Simulation summary

With PET-OMat-S (machine-learned potential), we obtain for Sn2GeSi in Pmm2 (-2% biaxial strain in the (001) plane) a min. optical phonon freq. at Γ (imag. as negative) of 53.07 cm-1.

With DFT-PBEsol, we obtain for tetragonal niobium arsenide in I4$_{1}$md, No. 109 (+1.2% uniaxial deformation along [001]) (remark: doubtful: the k-mesh, or the interpolation on it, may be too coarse) a min. optical phonon freq. at Γ (imag. as negative) of 147.0 cm-1.

With DFT-PBEsol, we obtain for InGaPAs in P3m1 (at 4 GPa) a min. optical phonon freq. at Γ (imag. as negative) of 38.29 cm-1.

With DFT (r2SCAN), we obtain for trigonal Si$_{2}$GeSn in P3m1, No. 156 a min. optical phonon freq. at Γ (imag. as negative) of 60.87 cm-1.

With PBEsol+D3, we obtain for trigonal sulfur in P3$_{2}$21, No. 154 a min. optical phonon freq. at Γ (imag. as negative) of 155.8 cm-1.

With MACE-MPA-0+D3(BJ) (machine-learned potential), we obtain for monoclinic BaPbHf$_{2}$O$_{6}$ in Cm, No. 8 a min. optical phonon freq. at Γ (imag. as negative) of -26.87 cm-1.

Calculations on hexagonal WMoS$_{2}$Se$_{2}$ in P-6m2, No. 187 with r2SCAN+D3(BJ)-ATM yield a min. optical phonon freq. at Γ (imag. as negative) of 23.39 cm-1.

With DFT (LDA), we obtain for TiNiSi2 in P4/mmm a min. optical phonon freq. at Γ (imag. as negative) of 61.53 cm-1.

Calculations on hexagonal TaNbC$_{2}$ in P-6m2, No. 187 with DFT (r2SCAN) yield a min. optical phonon freq. at Γ (imag. as negative) of 204.3 cm-1.

Calculations on δ-TiH2 in Fm-3m (+2.4% uniaxial strain along [111], other dimensions held) with DFT (LDA) yield a min. optical phonon freq. at Γ (imag. as negative) of 1096 cm-1.

Calculations on FeB-type TiSi in Pnma (-1.5% uniaxial strain along [010]) with DFT (r2SCAN) yield a min. optical phonon freq. at Γ (imag. as negative) of 172.3 cm-1.

Calculations on tetragonal IrRhAl$_{2}$ in P4/mmm, No. 123 with DFT (LDA) yield a min. optical phonon freq. at Γ (imag. as negative) of 125.8 cm-1.